Simulation summary

Within r2SCAN meta-GGA, Mg at the Σ9 (221)[1-10] symmetric tilt grain boundary in bcc Mo (one solute atom per 0.89 nm²) (remark: not checked against measurements) is found to have a ΔE$_{seg}$,FS from substitutional bulk Mo, minimum-energy site on either fracture surface, negative if bound of -2.08 eV.